Calculated properties

crystal & system & theory & remark & result \\
\hline
bare Pt(111) & MoO2Cl2 adsorbed on a full inhibitor layer of (dimethylamino)trimethylsilane (bound by SiMe3(NMe2) → SiC5H14N* + ½ H2; 1.8 per nm²), 1.67 nm² cell & transition-state theory on rev-vdW-DF2//r²SCAN+rVV10 & not checked against measurements; with estimated vibrations & log10 of the rate constant of molecular desorption in s⁻¹ (250 °C) 12.7 \\
non-crystalline Al$_2$O$_3$ with 7.2 surface OH groups per square nanometer & reaction pyrrole → NC4H4* + H* (by N-H scission), 1.11 nm² supercell & rev-vdW-DF2//r²SCAN+rVV10 & r2SCAN+rVV10 missed its lab check on barriers; includes a surface proton's move; one patch of a glass that a learned potential made; the slab has a lower form & activation barrier (from the adsorbed state) 1.42 eV \\
HfO$_2$:Ca (Pca2₁, 3.12% cation-site substitution, 1.56% of O sites vacant for charge balance) & (111)-oriented film at +1% epitaxial strain, biaxial, one Hf$_{31}$CaO$_{63}$ special quasirandom structure, uniform switching through the Pbcm phase, oxygen ions passing through the cation planes & r²SCAN+rVV10 & - & volume per cation site (at the transition state) 33.08 Å³; calculated band gap (at the transition state) 3.97 eV \\
V_Si near the Si$_4$O$_5$N$_2$/Si(001) interface & 8.9 Å into the Si from interface 2, at a site bonded to 4 Si & HSE06 hybrid DFT & one site in one model; a nearby site is lower; a lower state of another sort isn't counted; the defect moves or rebonds away from this site; this method missed its lab check & transition level above valence band of Si (-1/-2) 0.97 eV; transition level below conduction band of Si (-1/-2) 0.15 eV; transition level above valence band of amorphous Si4O5N2 (-1/-2) 3.16 eV; transition level below conduction band of amorphous Si4O5N2 (-1/-2) 2.85 eV \\